Calculated properties

When the gas-phase reaction Al(CH3CH(CH2)CH3)2(Me-amd) → Al(CH3CH(CH2)CH3)2 + Me-amd (Me-amd: N,N'-dimethylacetamidinate) is calculated with CCSD(T)//PBE0-D3(BJ) (remark: not checked against measurements; the program warned about an electronic state), the ΔH_rxn at 298 K is 521.5 kJ mol⁻¹. We ran CCSD(T)//PBE0-D3(BJ) on the gas-phase reaction Si(NMe2)3(NEt2) → Si(NHEt)(NMe2)3 + C2H4 (remark: not checked against measurements) and found that its heat of reaction at 298 K (ΔH, negative if exothermic) is 72.1 kJ mol⁻¹. When water-induced Ge–H bond rupture in GeH(SiH3)2–H, a cluster model for SiGe, in aqueous solution (direct reaction in pure water with 3 more waters included explicitly, no intermediate adduct) is calculated with LC-ωPBE-D3(BJ)/SMD//B3LYP-D4 (remark: this method missed its lab check; ωB97M-V's barriers for Ge and SiGe are far above those from measured etch rates), the Δ‡G at 25 °C (greatest increase from the reactants or any preceding local minimum) is 189.1 kJ mol⁻¹ and the log10 k (Eyring, per bond, k in s⁻¹, 25 °C, pure water) is -20.3. When AlMe3 adsorbed on bare β-Si3N4(0001) (coverage 0.67 per nm², reacted: split into Al (on N) and 3 × CH3 (on Si), 3 Al-C bonds opened) is calculated with rev-vdW-DF2//r2SCAN+rVV10 (remark: not checked against measurements; counts from the monomer, though the vapour can be largely dimers; the surface is metastable, as it has a lower form; other products may be lower), the reactive chemisorption energy, gas-phase reference (negative = exothermic) is -7.57 eV. When substitutional Os on the Al site (OsAl) in wurtzite AlN (lowest-energy configuration for each charge state) is calculated with r²SCAN (remark: not checked against measurements), the lowest of the three principal elastic dipole components, charge -1, Fermi level pinned to the VBM (positive = lattice dilation) is -5.0 eV, the intermediate principal value of the elastic dipole tensor (positive = expansive) for charge state -1, Fermi level at the VBM is 16.2 eV and the highest principal component of the elastic dipole tensor, P_max (charge state -1, Fermi level at the valence band maximum, positive for expansion of the host) is 16.2 eV. When a shorted capacitor of tetragonal (P4mm) PbTiO3 (001) between Pt(001) electrodes (21 cation planes thick, ending in TiO2, fcc Pt strained to fit the film, abrupt single-domain model, planes counted from the interface that the polarization points away from) is calculated with r2SCAN+rVV10 (remark: not checked against measurements), the average cation charge from Bader analysis in cation layer 1 is 2.23 e, the average cation charge from Bader analysis in cation layer 2 is 1.44 e, the average cation charge from Bader analysis in cation layer 3 is 2.29 e, the average cation charge from Bader analysis in cation layer 4 is 1.43 e, the average cation charge from Bader analysis in cation layer 5 is 2.29 e and the average cation charge from Bader analysis in cation layer 6 is 1.43 e. When a short-circuited TiN(001)/BaTiO3(001)/TiN(001) heterostructure with BaTiO3 in the tetragonal P4mm phase (16 cation planes thick, ending in TiO2 below and BaO above, rock-salt TiN strained to fit the film, abrupt single-domain model, polarized toward the top interface, at the interface that the polarization points away from) is calculated with r2SCAN+rVV10 (remark: not checked against measurements; the electrode is strained by up to 6.1%), the interfacial density of contacts between film Ti and electrode Ti atoms is 25.4 per nm², the smallest d(Ti–Ti) between film and electrode is 2.91 Å and the average length of contacts between film Ti and electrode Ti atoms is 2.94 Å. We ran transition-state theory on HSE06-D3(BJ)//r2SCAN+rVV10 on RuO4 adsorbed on a full inhibitor layer of butyl(dimethylamino)dimethylsilane (bound by SiMe2(nBu)(NMe2) + H* → SiC6H15* + C2H7N; 2.1 per nm²), less one molecule per cell, on a-SiO2 (4.1 OH/nm²) (A = 1.45 nm² per cell) (remark: not checked against measurements; one patch of a glass that a learned potential made; the slab has a lower form; with estimated vibrations) and found that its activation energy for molecular desorption from the Arrhenius equation at 250 °C is 0.46 eV, its log10 of the first-order rate constant for molecular desorption in s⁻¹ at 150 °C is 9.9, its log10 of the first-order rate constant for molecular desorption in s⁻¹ at 250 °C is 11.0 and its log10 of the first-order rate constant for molecular desorption in s⁻¹ at 350 °C is 11.7.